compound; case; method; remark; result
gas-phase reaction ZrF4(NH2Me) → ZrF4 + MeNH2; -; ωB97M(2)//PBE0-D3(BJ); not checked against measurements; bond-breaking enthalpy at 298 K 105.4 kJ mol⁻¹
In-doped m-HfO₂ (P21/c), 6.25 cat% In, with 1.56% compensating O vacancies; Hf₃₀In₂O₆₃ SQS supercell, one configuration, matched to the polar phase's (001) plane at 0% biaxial strain, own lowest-energy orientation; r2SCAN+rVV10; -; "mean Bader charge on In atoms 2.00 e; mean Bader charge on Hf atoms 2.72 e; mean Bader charge on O atoms -1.36 e"
bare TiN(100); "MoO2Cl2 adsorbed on a full inhibitor layer of 1,2,4-triazole (bound by triazole → C2H2N3* + ½ H2; 5.6 per nm²), less one molecule per cell,, 1.78 nm² cell"; transition-state theory on optB88-vdW//r2SCAN+rVV10; "not checked against measurements; with estimated vibrations"; "activation energy of non-dissociative desorption at 400 °C (Arrhenius) 1.56 eV; log10 of the first-order rate constant for molecular desorption in s⁻¹ at 250 °C 4.0; log10 of the first-order rate constant for molecular desorption in s⁻¹ at 400 °C 7.4; log10 of the first-order rate constant for molecular desorption in s⁻¹ at 550 °C 9.5"
amorphous In2O3; "O atom (bonded to 4 In; 2.95 Å from the defect) at interstitial H (charge -1; as a hydroxyl; nearest metals In at 2.7 Å, In at 2.7 Å, In at 2.8 Å, In at 3.0 Å and In at 3.1 Å)"; HSE06 on r2SCAN geometries; "such values missed their lab check; a learned potential made the glass; it may ionize in a larger cell; metals trap two of the electrons, and in HSE06 such forms are almost never as stable as charge +1"; ¹⁷O QCC (C_Q) -2.85 MHz